Computed values

| crystal | case | method | remark | result |
|---|---|---|---|---|
| Si vacancy with added H near the interface of SiO2 on Si(001) (model 3) | 3.4 Å deep in Si, measured from interface 1 | HSE06 hybrid DFT | one site in one model; this method missed its lab check | isotropic 29Si hyperfine parameter at the most spin-polarized atom in charge state 0 -298.8 MHz |
| V_C near the interface of SiO<sub>2</sub> on the polar faces of 4H-SiC | 1.3 Å from the SiO<sub>2</sub>/4H-SiC(0001) interface (Si face, interface 1), on the SiC side, site bonded to 4 Si | HSE06 hybrid DFT | one site in one model; the defect moves or rebonds away from this site; this method missed its lab check | isotropic 29Si hyperfine parameter at the most spin-polarized atom in charge state +1 -631.0 MHz |
| O vacancy with added NH near the interface of Si4O5N2 on Si(001) | within non-crystalline Si<sub>4</sub>O<sub>5</sub>N<sub>2</sub>, 0.3 Å from interface no. 1 | HSE06 hybrid DFT | one site in one model; the passivant doesn't stay bonded at the defect; this method missed its lab check | isotropic 29Si hyperfine parameter at the most spin-polarized atom in charge state -1 -250.4 MHz |
| V_O near an interface of HfO<sub>2</sub>/SiO<sub>2</sub>/Si(001) | lower Si(001)/a-SiO<sub>2</sub> interface (interface 4), 1.3 Å into the a-SiO<sub>2</sub>, site bonded to 2 Si | HSE06 hybrid DFT | one site in one model; this method missed its lab check | isotropic 29Si hyperfine parameter at the most spin-polarized atom in charge state +1 -398.7 MHz |